Simulation summary

According to HSE06, orthorhombic La4Au2Zn3Ag3 (Fmm2, No. 42) has a ΔEf of -0.5 eV per atom.